Within r²SCAN+rVV10, a bilayer of MoSiGeN4 (N-Si-N-Mo-N-Ge-N from the bottom) on WSi2N4 with its upper layer shifted 5/12 of the cell's long diagonal from AbBcBbA AcCbCcA stacking (sites lettered from the bottom, anions in capitals, strained to a common lattice, AbBcBbA BaAcAaB is at 1/3) (remark: not checked against measurements) is found to have a total energy minus that of the AbBcBbA BaAcAaB stacking of 15.60 meV per unit cell, a spacing of the atomic planes bounding the van der Waals gap of 2.964 Å and an electrostatic potential of the top vacuum region relative to the bottom one of -577.4 mV.